Calculated properties

At the DFT-r2SCAN level, GdCoSi₂ (space group Cmcm) shows a bulk modulus K of 129 GPa.
According to r2SCAN+rVV10, BaY₂S₄ (space group Pnma) has a bulk modulus K of 66 GPa.
At the DFT-r2SCAN level, Pd₈In₂S (space group P4/mmm) shows a bulk modulus K of 158 GPa.
According to DFT-PBEsol, Sr₂PdSn₆ (space group Cmce) has a bulk modulus K of 52 GPa.
According to DFT-r2SCAN, LaNiIn4 (space group Cmcm) has a bulk modulus K of 71 GPa.
At the DFT-r2SCAN level, KZnAs (space group P4/nmm) shows a bulk modulus K of 30 GPa.
As measured, PbZr0.5Ti0.5O3 (alloy) has a bulk modulus of 76 GPa (ceramic, sample possibly porous). At the DFT-r2SCAN level, PZT 50/50 (space group P4mm) shows a bulk modulus K of 108 GPa.
At the r2SCAN+U+rVV10 level, layered perovskite strontium orthotitanate shows a bulk modulus K of 143 GPa.